Computed values

Task: estimate the ωB97M(2)//PBE0-D3(BJ) result for the gas-phase reaction Ir(hfac)(CO)2 → Ir(CO)2 + hfac (hfac: hexafluoroacetylacetonate) (remark: not checked against measurements; spin-orbit coupling is treated only roughly).
Answer: enthalpy of reaction at 298 K 472.2 kJ mol⁻¹

Task: estimate the r2SCAN+rVV10//PBE0-D3(BJ) result for the gas-phase reaction MoF6 → MoF5 + F.
Answer: enthalpy of reaction at 298 K 413.4 kJ mol⁻¹